Simulation summary

At the Boltzmann equation in PET-OMat, on a structure that the potential relaxed and DFT didn't level, LaCu7O12 (space group Im-3) (temperature: 300) (remark: without scattering by spins) shows an average lattice thermal conductivity at 300 K from the Boltzmann transport equation with a machine-learned potential of 9.41 W/m-K, a lattice contribution to the thermal conductivity at 300 K, maximum over all directions (Boltzmann transport, machine-learnt potential) of 9.41 W/m-K, a phonon thermal conductivity κph in the direction where it is lowest, from the Boltzmann equation with an ML potential at 300 K of 9.41 W/m-K, a lattice thermal conductivity anisotropy ratio κ_max/κ_min at 300 K (BTE, machine-learned potential) of 1.00, a MLIP-BTE average κ_lat at 300 K with no isotope scattering of 9.45 W/m-K and an aa component of the lattice thermal conductivity tensor at 300 K (phonon Boltzmann equation, ML interatomic potential) of 9.41 W/m-K.
According to Boltzmann equation in r2SCAN+rVV10, Sb2TeI (space group R-3m) has a proportion of κL due to wave-like phonon tunnelling at 300 K (Boltzmann equation, r2SCAN) of 3.21 %, a ratio of largest to smallest principal lattice thermal conductivity at 300 K from the phonon Boltzmann equation at the r²SCAN level of 9.55, a lowest principal lattice thermal conductivity at 300 K from the phonon Boltzmann equation with r2SCAN force constants of 0.35 W/m-K, a ⟨Γ/ω⟩ (phonon BTE, r2SCAN, 300 K) of 1.72 % and an average lattice thermal conductivity at 300 K (r2SCAN+rVV10) of 2.4 W/m-K.
According to r2SCAN+U, YWO4 (space group Cmmm) has a lowest optic-mode frequency ω_opt,min of 60 1/cm.
According to HSE06+D3, 4H-SnS2 (space group P63mc) has a net magnetization of 0.0 Bohr magnetons per atom.
According to an optimally tuned hybrid (PBE-based), Ba3(AsO4)2 (space group R-3m) has a SR exact-exchange weight from optimal tuning of 29.4 % and a spread of the Wannier function used for tuning of 2.08 Å².
According to DFT-r2SCAN, BiPdS (space group P2_13) has a photon-energy span of the hyperbolic band of 0.00 eV, a chroma of 4, a lightness L* of 74, a redness (a*) of 0.00, a b* value of 4 and a minimum principal-axis plasma energy ħω_p,min of 2.46 eV.
At the DFT-HSE06 level, BaCaMgP2 (space group P3m1) shows an atomic volume of 28 A^3/atom.
At the r2SCAN+U with independent particles and r2SCAN+U's gap, where absorption reaches 1 per μm level, Y2FeCrO6 (space group P2_1/c) (gap: own, wavelength: 589, thickness: 500) (remark: by direct transitions alone, 0.19 eV above the indirect gap) shows an E(α = 1 μm⁻¹) of 2.12 eV.